Computed values

Ta<sub>2</sub>N(10-10) on top of trigonal SiO<sub>2</sub>(10-10) by r2SCAN+rVV10 → shortest distance across the interface 2.12 Å
P63/mmc Zn(0001) on P-31m SrSb2O6(11-20) by r2SCAN+rVV10 → shortest distance across the interface 1.92 Å, interface dipole potential -0.497 eV
R-3m PtCoO2(01-12) on P-3m1 MgCl2(0001) by r2SCAN+rVV10 → shortest distance across the interface 3.09 Å, interface dipole potential 0.530 eV
Pt(111) on top of NaTlO<sub>2</sub>(10-14) by r2SCAN+rVV10 → shortest distance across the interface 2.09 Å, interface dipole potential 1.90 eV
Ba<sub>2</sub>CaWO<sub>6</sub>(001) on top of Si(100), lattice match 2 by r2SCAN+rVV10 → shortest distance across the interface 1.69 Å, interface dipole potential -3.61 eV
Sr(0001) on top of LiF(100) by r2SCAN+rVV10 → shortest distance across the interface 3.23 Å, interface dipole potential 1.06 eV
YNi<sub>2</sub>(111) on top of cubic C(111) by r2SCAN+rVV10 → shortest distance across the interface 2.08 Å
Mo(100) on top of HfSiO<sub>4</sub>(110), lattice match 3 by r2SCAN+rVV10 → shortest distance across the interface 2.07 Å, interface dipole potential -0.558 eV
Im-3m Mo(111) on F-43m ZnS(111)A, fit 2 by r2SCAN+rVV10 → shortest distance across the interface 2.38 Å, interface dipole potential 0.516 eV
La<sub>2</sub>BiO<sub>2</sub>(103) on top of KTaO<sub>3</sub>(110) by r2SCAN+rVV10 → shortest distance across the interface 1.99 Å, interface dipole potential -0.559 eV
Pm-3m TiIr3(111) on P-31m PbSb2O6(11-20) by r2SCAN+rVV10 → shortest distance across the interface 1.93 Å, interface dipole potential 0.0813 eV
Pnnm CuSe2(010) on P6322 SrTa4O11(11-20) by r2SCAN+rVV10 → shortest distance across the interface 1.73 Å
MnSb(10-10) on top of GeS(001) by r2SCAN+rVV10 → shortest distance across the interface 2.49 Å, interface dipole potential -0.0608 eV
A15 W(110) on top of InGaSb<sub>2</sub>(112) [zincblende (110)] by r2SCAN+rVV10 → shortest distance across the interface 2.64 Å, interface dipole potential 0.305 eV
In(101) on top of ZnTe(111)B, lattice match 2 by r2SCAN+rVV10 → shortest distance across the interface 2.64 Å, interface dipole potential -1.09 eV
TaC(100) on top of BeSe(110), lattice match 2 by r2SCAN+rVV10 → shortest distance across the interface 1.82 Å, interface dipole potential -0.761 eV
RuB<sub>2</sub>(110) on top of MoO<sub>3</sub>(100) by r2SCAN+rVV10 → shortest distance across the interface 1.35 Å, interface dipole potential -1.11 eV
Ag(100) on top of LaLuO<sub>3</sub>(001), lattice match 4 by r2SCAN+rVV10 → shortest distance across the interface 2.26 Å, interface dipole potential 1.14 eV
Pt(111) on top of Li<sub>2</sub>O(111) by r2SCAN+rVV10 → shortest distance across the interface 2.60 Å, interface dipole potential 2.16 eV
α-W(110) on top of AlInP<sub>2</sub>(112) [zincblende (110)] by r2SCAN+rVV10 → shortest distance across the interface 2.41 Å, interface dipole potential -0.109 eV
P-6m2 MoP(10-10) on P42/mnm SnO2(100) by r2SCAN+rVV10 → shortest distance across the interface 1.59 Å, interface dipole potential -1.00 eV
YNi<sub>2</sub>(100) on top of AlN(10-10) by r2SCAN+rVV10 → shortest distance across the interface 2.25 Å, interface dipole potential -0.631 eV
P21/m Ta2Se3(10-1) on Fm-3m SrO(100) by r2SCAN+rVV10 → shortest distance across the interface 3.13 Å, interface dipole potential 0.779 eV
Ho(10-10) on top of InVO<sub>4</sub>(011) by r2SCAN+rVV10 → shortest distance across the interface 2.11 Å, interface dipole potential -1.50 eV